Calculated properties

Compound, Space group, System, Theory, Remark, Result, experimental value
orthorhombic TiNb3W2O7, Pmmm, -, r2SCAN, -, largest atomic moment 0.76 μB; magnetisation 0.00 T; size of the spin polarisation at Fermi level 0.0 %; lead of parallel spins over the best other order -52 meV per magnetic atom, -
ThBC, C2/m, -, PBEsol, -, logarithmic mean energy of the phonons that couple 26.7 meV; London penetration depth without defects 60 nm; coherence length without defects 96 nm; spread of the superconducting gap over the Fermi surface 35 %; product of λ and the phonons' mean square energy 1186 meV², -
SrNiIn4, Cmcm, -, r2SCAN, -, phonon-limited resistivity at 300 K along the best direction in r2SCAN 11.04 μΩ cm, -
tetragonal YBiTe8, P4mm, -, r2SCAN, -, share of sunlight that a flat surface absorbs 36 %; plasmonic quality −ε1/ε2 at 633 nm 0.61; reflectance at 633 nm 63 %; transmittance of daylight through a film 10 nm thick 34 %, -
KAu2Cd3Sb, P4/nmm, -, r²SCAN+rVV10, -, density 8.90 g/cm³; energy above competing phases 61 meV/atom; cohesive energy 2.48 eV/atom; states at Fermi level 0.21 per eV per atom, -
orthorhombic I3Cl, Pmmn, -, "r²SCAN+rVV10 with independent particles and HSE06's gap, at long wavelengths", -, long-wave birefringence by independent particles 1.389; long-wave refractive index by independent particles 2.61, -
orthorhombic Na2CaCdAs2, Pmc2_1, -, r2SCAN, -, volume 23.5 Å³/atom, -
orthorhombic CsRb(OCN)2, Pma2, -, r2SCAN, with a line 95% as strong at 121 cm⁻¹, strongest Raman line between 120 and 400 cm⁻¹ 156 cm⁻¹, -
tetragonal CaTcSi, P4/nmm, -, r²SCAN+rVV10, -, volume 20.3 Å³/atom, -
Hf2Ni3Bi3, Imm2, -, LDA, -, magnetic moment 0.00 μB/atom, -
orthorhombic ZnF2, Pnma, no spin, r2SCAN, -, theoretical band gap 4.54 eV, ZnF2 (P42/mnm): band gap = 7.0 eV
monoclinic RbH2I2Br, Cm, -, r²SCAN+rVV10, -, theoretical least direct gap 4.44 eV, -
orthorhombic Lu2NiSn6, Cmmm, -, r²SCAN+rVV10, -, formation energy -0.44 eV/atom, -
monoclinic Ag3Ir(CN)6, Cm, -, r2SCAN, -, density 3.31 g/cm³; energy above competing phases 354 meV/atom; cohesive energy 5.29 eV/atom, -
YBi2O3Cl3, Pmmn, -, r²SCAN+D4, -, density 6.63 g/cm³; energy above competing phases 0 meV/atom, -
orthorhombic AgBiCdSe3, Imm2, -, r²SCAN+rVV10, -, formation energy -0.42 eV/atom, -
BaTiGe3O9, P-6c2, -, r2SCAN, -, static dielectric constant 12.7, -
La3MgCl3, Pm-3m, -, r²SCAN+rVV10, -, formation energy -1.54 eV/atom, -
LaIrGa, I41md, -, PBEsol, -, logarithmic mean energy of the phonons that couple 7.6 meV; London penetration depth without defects 84 nm; coherence length without defects 89 nm; spread of the superconducting gap over the Fermi surface 44 %; product of λ and the phonons' mean square energy 78 meV², -
Ba3WO5Cl2, Imm2, -, r²SCAN+rVV10, -, "largest coupling of a longitudinal thickness vibration 28.9 %; largest longitudinal piezoelectric strain coefficient 28.9 pC/N; largest longitudinal piezoelectric stress coefficient 2.05 C/m²; largest transverse coefficient e31,f of a clamped film 0.73 C/m²; largest longitudinal piezoelectric voltage coefficient 156.3 mV m/N; largest harvesting figure e31,f²/ε 4.8 GPa", -
IrZn, C2/m, -, r2SCAN, -, magnetic moment 0.00 μB/atom, -
tetragonal Zr7Sn, I4/mmm, -, LDA, -, volume 21.4 Å³/atom, -
tetragonal CsInCl2F2, P4/mmm, -, r2SCAN, -, theoretical least direct gap 4.13 eV, -
rhombohedral Y6UO12, R-3, -, r2SCAN, -, magnetic moment 0.00 μB/atom, -
orthorhombic Li2TiWO6, Pnn2, -, HSE06, -, theoretical least direct gap 3.66 eV; theoretical band gap with spin-orbit coupling 3.65 eV, -
rhombohedral SrCu2Ge, R-3m, -, PBEsol, -, formation energy -0.28 eV/atom, -
trigonal Ca2Ag2Sn2Te5, P3m1, -, r2SCAN, -, formation energy -0.80 eV/atom, -
tetragonal Cs2Ag2ZrTe4, P4_2/mcm, -, HSE06, -, theoretical band gap 2.10 eV, -
tetragonal LaOCl, -, -, HSE06, -, theoretical band gap 5.68 eV, -
tetragonal BaHg2In6, P4/mmm, -, PBEsol, -, density 8.35 g/cm³; states at Fermi level 0.53 per eV per atom, -
hexagonal ThPtAl, P-62m, -, r2SCAN, -, phonon-limited resistivity at 300 K along the best direction in r2SCAN 26.24 μΩ cm, -
Li2InGaO4, I-4, -, HSE06, -, theoretical least direct gap 3.94 eV; density 4.61 g/cm³, -